Simulation summary

* cubic boron arsenide (space group F-43m), Hf_i migration, path: the lowest for long-range travel, charge +2: HSE (remark: not checked against measurements) migration barrier 2.45 eV, migration volume (positive if pressure raises the barrier) 3.0 Å³, slope of the migration barrier with tensile biaxial strain in the (001) plane (minimum over orientations) -67 meV/%, slope of the migration barrier with tensile biaxial strain in the (001) plane (maximum over orientations) 10 meV/%, slope of the migration barrier with tensile strain under uniaxial stress along [110] (minimum over orientations) -215 meV/%, slope of the migration barrier with tensile strain under uniaxial stress along [110] (maximum over orientations) 149 meV/%
* RuAl (space group Pm-3m), Ir migration by the vacancy mechanism, on Al's site, paired with a vacancy of Al: RPBE on r2SCAN geometries (remark: not checked against measurements; an upper bound; activation energies built on it missed their lab check) migration barrier (in all three dimensions) 3.66 eV, top of the highest hop in which the guest moves (above the lowest guest-vacancy pair) 1.95 eV
* hexagonal palladium silicide (Pd2Si) (space group P-62m), Mn diffusion by exchange with a vacancy, on Pd's site, paired with a vacancy of Pd: RPBE on r2SCAN geometries (remark: not checked against measurements; activation energies built on it missed their lab check) migration barrier (within the (001) plane) 0.99 eV, upper bound on the migration barrier (in all three dimensions) 1.19 eV, top of the highest hop in which the guest moves (above the lowest guest-vacancy pair) 0.70 eV
* hexagonal tantalum disilicide (TaSi2) (space group P6222), Nb diffusion by exchange with a vacancy, on Ta's site, paired with a vacancy of Ta: PBEsol on r2SCAN geometries (remark: not checked against measurements; an upper bound; activation energies built on it missed their lab check) migration barrier (along [001]) 5.55 eV, upper bound on the migration barrier (in all three dimensions) 5.57 eV, top of the highest hop in which the guest moves (above the lowest guest-vacancy pair) 5.36 eV
* cubic aluminum (Al) (space group Fm-3m), Ga diffusion by exchange with a vacancy, on Al's site, paired with a vacancy of Al: optB86b-vdW on r2SCAN geometries (remark: not checked against measurements) migration barrier (in all three dimensions) 0.57 eV, top of the highest hop in which the guest moves (above the lowest guest-vacancy pair) 0.32 eV, solute-vacancy binding energy (positive if they attract) 0.07 eV
* NbAl3 (space group I4/mmm), Mn migration by the vacancy mechanism, on Al's site, paired with a vacancy of Al: PBEsol on r2SCAN geometries (remark: not checked against measurements; activation energies built on it missed their lab check) migration barrier (within the (001) plane) 1.23 eV, upper bound on the migration barrier (in all three dimensions) 1.44 eV, top of the highest hop in which the guest moves (above the lowest guest-vacancy pair) 1.23 eV
* diffusion of the pair of substitutional Cl and a vacancy on Si sites along the (103)[010] symmetric tilt grain boundary in C11b WSi2: GGA-PBEsol (remark: not checked against measurements) migration barrier (along [010]) 2.39 eV, migration barrier (along [-301]) 2.91 eV, migration barrier in the easiest direction minus the bulk's 1.03 eV, migration barrier in the easiest direction minus the bulk's, plus the segregation energy -0.65 eV
* diffusion of the interstitial B along the (211) twin boundary in θ-CuAl2: GGA-PBEsol (remark: not checked against measurements) migration barrier (along [01-1]) 1.31 eV, migration barrier (in the plane, perpendicular to [01-1]) 1.31 eV, migration barrier in the easiest direction minus the bulk's 1.04 eV, migration barrier in the easiest direction minus the bulk's, plus the segregation energy 0.40 eV
* diffusion of the interstitial N along the coincidence interface of tetragonal WSi2(110) with Si-terminated 3C-SiC(111), matched at 4:9 surface cells, rotated by 0.2°, SiC strained by -1.7% and -2.5%: GGA-PBEsol (remark: the same calculation in r2SCAN missed its lab check; an idealized interface) migration barrier (along [-111]) 1.68 eV, migration barrier (in the plane, perpendicular to [-111]) 1.68 eV, migration barrier in the easiest direction minus the bulk's 0.82 eV, migration barrier in the easiest direction minus the bulk's, plus the segregation energy -2.73 eV
* hexagonal Ta2AlC (tantalum aluminum carbide) (space group P63/mmc), Be_i migration: optB86b-vdW on r2SCAN geometries (remark: not checked against measurements) migration barrier (within the (001) plane) 1.08 eV, upper bound on the migration barrier (in all three dimensions) 4.85 eV, solution energy at the highest saddle (against bulk Be) 1.91 eV
* cubic cobalt disilicide (CoSi2) (space group Fm-3m), Rh diffusion by exchange with a vacancy, on Co's site, paired with a vacancy of Co: PBEsol on r2SCAN geometries (remark: not checked against measurements; an upper bound; activation energies built on it missed their lab check) migration barrier (in all three dimensions) 2.40 eV, top of the highest hop in which the guest moves (above the lowest guest-vacancy pair) 1.63 eV
* diffusion of the interstitial O along the coincidence interface of Si-terminated NiSi2(111) with Si-terminated 3C-SiC(111), matched at 9:13 surface cells, rotated by 13.9°, SiC strained by 2.9% and 2.9%: GGA-PBEsol (remark: the same calculation in r2SCAN missed its lab check; an idealized interface) migration barrier (along [-101]) 1.68 eV, migration barrier (along [1-21]) 1.68 eV, migration barrier in the easiest direction minus the bulk's 0.93 eV, migration barrier in the easiest direction minus the bulk's, plus the segregation energy -1.10 eV